At the GGA-PBEsol level, TiV₂MoO₆ [R3, #146] ((112̄0) plane strained biaxially by +2.4%, remaining dimensions unchanged) (remark: doubtful) shows a theoretical VBM–CBM gap of 0.0 eV.